First-principles data

FeNbSe4 [P-6m2], neutral Se vacancy (next to 3 Nb), 24-atom cell
functional: PBE+D3(BJ)
mean density of states in a window of roughly ±0.4 eV centred on E$_{F}$: 0.576 states/eV per atom
spin polarization near the Fermi level: -8.13 %
M$_{tot}$ per cell: 6.28 μB
largest atomic spin magnetic moment: 1.656 μB

SeTeV [P3m1], sheet, 2 monolayers
functional: LDA
mean density of states in a window of roughly ±0.2 eV centred on E$_{F}$: 0.805 states/eV per atom
spin polarization near the Fermi level: -3.51 %
largest atomic spin magnetic moment: 0.537 μB

C$_{3}$Hf$_{2}$Zr [P$\bar{3}$m1], (10$\bar{1}$0) facet, film thickness 11.3 Å
functional: GGA-PBEsol
average nearest-neighbour interatomic distance: 2.212 Å
slab thickness between the outermost nuclei: 10.02 Å
shortest interatomic distance: 2.126 Å

AlPt$_{6}$Zn [P4/mmm], Ga substitutional on Al, site fraction 1/4
functional: GGA-PBEsol
mean density of states in a window of roughly ±0.4 eV centred on E$_{F}$: 0.685 states/eV per atom

Au$_{3}$Ti [I4/mmm], (1 0 0) facet, film thickness 8.5 Å
functional: revPBE
mean density of states in a window of roughly ±0.2 eV centred on E$_{F}$: 0.741 states/eV per atom
spin polarization near the Fermi level: 17.34 %
largest atomic spin magnetic moment: 0.346 μB

SnTiS4 [P-3m1], As substituting for S (next to 3 Ti), 6.25% As
functional: r²SCAN+D3(BJ)
remark: doubtful: the moment doesn't fit the electron count, so bands are partly filled on this k-mesh
M$_{tot}$ per cell: 0.555 μB
largest atomic spin magnetic moment: 0.137 μB

HfTiO4 [C2], (100) surface, 7.3 Å film
functional: GGA-PBE
electron affinity χ: 4.6 eV

WHf3Se8 [Pmm2], P substituting for Se (site 2 of 4), 1 in 16
functional: r²SCAN+D3(BJ)
remark: doubtful
substitution energy E$_{sub}$: 2.0 eV

AlInLi$_{2}$Se$_{4}$ [I$\bar{4}$]
functional: PET-OMAD-S (machine-learned potential)
polycrystalline shear wave velocity: 1.922 km/s
Debye temperature from elastic wave velocities: 221.1 K

gallium antimonide (GaSb), (1 1 0) facet, film thickness 6.5 Å
functional: GGA-PBEsol
E$_{vac}$ − E$_{F}$: 4.7 eV
expt.: work function 4.76 eV (single crystal, (110) face, p-type)

In$_{4}$S$_{2}$SeTe [Cm]
functional: PBE+D3(BJ)
ΔH$_{f}$: -0.5 eV atom⁻¹

Al$_{3}$AsInP$_{3}$ [Cm]
functional: GGA-PBE
theoretical VBM–CBM gap: 1.3 eV

SSe$_{2}$ [C2]
functional: rev-vdW-DF2
volume per atom: 24 Å3/atom

AlAsPTl [P3m1]
functional: HSE
theoretical VBM–CBM gap: 0.4 eV

AlGaSb$_{2}$ [R3m], (11$\bar{2}$0) facet, film thickness 13.2 Å
functional: HSE06@PBE
theoretical minimum direct energy gap: 1.262 eV

TlZr$_{3}$ [Pm$\bar{3}$n], Au substitutional on Tl, site fraction 1/8
functional: GGA-PBEsol
substitution energy E$_{sub}$: -1.1 eV